DFT results

Compound; System; Functional; Remark; Result
elementary step Rh(CH₂CHCH₂)(CO)₂* + * → Rh(CH₂CHCH)(CO)₂* + H* on Rh(100); -; harmonic transition-state theory on r²SCAN+rVV10//rev-vdW-DF2; "the same calculation in rev-vdW-DF2 missed its lab check on barriers; it probably has a faster way to split"; "log₁₀ of the forward rate constant k_f (s⁻¹) at 200 °C 10.5; log₁₀ of the forward rate constant k_f (s⁻¹) at 300 °C 11.0; log₁₀ of the forward rate constant k_f (s⁻¹) at 400 °C 11.3; log10 of the reverse rate constant in s⁻¹ at 300 °C, per site at unit coverages 7.1; base-10 logarithm of the reactive sticking coefficient at 300 °C 0.0"
Ga–Sb bond oxidation in Ga(OH)₂(H₂O)-SbH₂ (GaSb cluster model) by aqueous H₂O₂; 3 extra explicit H2O, [etchant] = 1 M, multistep oxidation pathway; ωB97M-V/C-PCM//B3LYP-D4; "this method missed its lab check; includes the metal's uptake of water; the metal may hold too few waters"; Gibbs energy of the first transition state relative to the separated reactants (Ga-O forms, Ga-O breaks and 3 H transfers, 25 °C) 38.2 kJ/mol
amorphous oxide of Ga and Zn in the atomic ratio 1:1; "Zn atom (neighbours O at 1.91, 1.92, 1.99 and 2.13 Å; nearest metal Zn at 2.77 Å; 3.87 Å from the defect) at an O vacancy (charge +2; the missing O was bonded to 3 Ga; nearest metals Ga at 1.8 Å, Ga at 2.2 Å, Ga at 2.5 Å, Zn at 2.9 Å and Zn at 3.8 Å)"; r2SCAN; "such values missed their lab check; a learned potential made the glass; includes a lasting rearrangement of the glass"; "C_Q(⁶⁷Zn) 22.4 MHz; η (EFG) 0.56"
the transition state of the gas-phase ligand exchange RuOF4 + SiH(CH3)3 → RuH(O)F3 + SiF(CH3)3; singlet path; ωB97X-D3(BJ); -; "absolute value of the imaginary frequency 182 cm^-1; length of the additional Ru-Si bond between the two reactants 3.07 Å; Mayer bond order of the extra ruthenium–silicon bond connecting the two reactant fragments 0.18; Hirshfeld charge of the first reactant fragment -0.19 e"